Computed values

- CdCu₂GeS₂Se₂ (No. 42), ε_biax = -2.4% in the (001) plane: CAM-B3LYP min. optical phonon freq. at Γ (imag. as negative) 61.75 1/cm
- Co-Cu-Pt compound CoCuPt₈ (No. 65): PET-OMat-S (machine-learned potential) min. optical phonon freq. at Γ (imag. as negative) 58.54 1/cm
- Al6P5As (P-4m2): GFN1-xTB (tight binding) min. optical phonon freq. at Γ (imag. as negative) 65.66 1/cm
- GaAlSrB₂O₇ (No. 146), ε_biax = -3% in the (0001) plane: MACE-MPA-0 (machine-learned potential) min. optical phonon freq. at Γ (imag. as negative) -34.08 1/cm
- Ca-Cu-Bi compound CaCu₄Bi₂ (No. 166): HSE06 min. optical phonon freq. at Γ (imag. as negative) 12.70 1/cm
- ordered PbSe₀.₈Te₀.₂ (No. 166), ε_biax = +2% in the (0001) plane: HSE06 min. optical phonon freq. at Γ (imag. as negative) -32.75 1/cm
- LaNi2P2 (I4/mmm): r²SCAN min. optical phonon freq. at Γ (imag. as negative) 83.62 1/cm
- RbCs₃N₆Br₂ (No. 75): r²SCAN min. optical phonon freq. at Γ (imag. as negative) 41.65 1/cm, mean clamped-ion dielectric constant 2.672, mean long-wavelength refractive index 1.635, ne − no -0.099
- Ir-Cu compound IrCu (No. 129): optB86b-vdW min. optical phonon freq. at Γ (imag. as negative) 115.7 1/cm
- CdSn₄SeTe₄ (No. 160), cell parameters taken from Sn₄GeSeTe₄: GGA-PBEsol min. optical phonon freq. at Γ (imag. as negative) 39.49 1/cm
- NbTiC (niobium titanium carbide) (No. 129): PET-MAD-S 1.6 (machine-learned potential) min. optical phonon freq. at Γ (imag. as negative) 146.9 1/cm
- In₄NAs₃ (No. 156), pressurized to 6 GPa: MACE-MPA-0 (machine-learned potential) min. optical phonon freq. at Γ (imag. as negative) 26.74 1/cm
- Sr-Hg-In compound SrHg₂In₂ (No. 139): MACE-MPA-0 (machine-learned potential) min. optical phonon freq. at Γ (imag. as negative) 24.22 1/cm
- Sn₂Ge₄SiC (No. 42), +0.8% uniaxial deformation along [001]: SevenNet-0 (machine-learned potential) (remark: doubtful: it relaxed to a cell whose proportions differ from the given one's by over 8%) min. optical phonon freq. at Γ (imag. as negative) 59.07 1/cm
- cubic titanium(IV) sulfide: vdW-DF2 min. optical phonon freq. at Γ (imag. as negative) -116.6 1/cm
- PbSnSeTe (No. 186), cell parameters taken from SnCdSeTe: r²SCAN+rVV10 min. optical phonon freq. at Γ (imag. as negative) -34.83 1/cm
- Mg-Ni-Cu-Zn compound MgNiCuZn (No. 216), pressurized to 5 GPa: GGA-PBEsol min. optical phonon freq. at Γ (imag. as negative) 153.9 1/cm
- Bi₂LaO₄Br (No. 123): HSE06 min. optical phonon freq. at Γ (imag. as negative) 49.73 1/cm
- KInSe (Cmcm), on the lattice of KAuSe: PET-OMat-S (machine-learned potential) min. optical phonon freq. at Γ (imag. as negative) -73.02 1/cm
- ordered Sn₀.₆Ge₀.₂Si₀.₂ (No. 160), strained +3.6% in shear between [11̄00] and [0001]: MACE-MPA-0 (machine-learned potential) min. optical phonon freq. at Γ (imag. as negative) 21.32 1/cm
- Ni-Cu-In compound NiCu₃In₂ (No. 164): LDA min. optical phonon freq. at Γ (imag. as negative) 86.99 1/cm
- BeCd₄SeTe₄ (No. 119): PET-OMAD-S (machine-learned potential) min. optical phonon freq. at Γ (imag. as negative) 28.65 1/cm
- Mn₄Mg₄Si₃Ge (No. 107), +1.5% uniaxial deformation along [110]: GGA-PBEsol (remark: not the ground state) min. optical phonon freq. at Γ (imag. as negative) 111.1 1/cm
- Ga₃InP₃Sb (No. 160): GFN1-xTB (tight binding) min. optical phonon freq. at Γ (imag. as negative) 32.97 1/cm
- InLuOS (No. 67): GGA-PBEsol min. optical phonon freq. at Γ (imag. as negative) -113.6 1/cm
- Sr₂SnPbSi (strontium tin lead silicide) (No. 6), cell parameters taken from Sr₂SnSiGe: r²SCAN min. optical phonon freq. at Γ (imag. as negative) 53.27 1/cm
- Zn₃Cd₂S₂Se₃ (No. 160), ε_biax = +2% in the (112̄0) plane: GGA-PBEsol min. optical phonon freq. at Γ (imag. as negative) 30.95 1/cm
- YSH (No. 194), ε_biax = +1% in the (112̄0) plane: PET-OMat-S (machine-learned potential) min. optical phonon freq. at Γ (imag. as negative) 113.9 1/cm
- Y-Zn-Al compound Y₃Zn₂Al (No. 123): SevenNet-0 (machine-learned potential) min. optical phonon freq. at Γ (imag. as negative) 66.52 1/cm
- MgHfO₃ (magnesium hafnate) (No. 63): HSE06 min. optical phonon freq. at Γ (imag. as negative) -87.29 1/cm
- K2HfTeO6 (Fm-3m): LDA+U min. optical phonon freq. at Γ (imag. as negative) 122.3 1/cm, mean clamped-ion dielectric constant 4.189, mean long-wavelength refractive index 2.047, ne − no 0.000
- Ag₂CuCoCa₄N₂ (No. 139), cell parameters taken from Sr₄CoCuAg₂N₂: SevenNet-l3i5 (machine-learned potential) min. optical phonon freq. at Γ (imag. as negative) -119.3 1/cm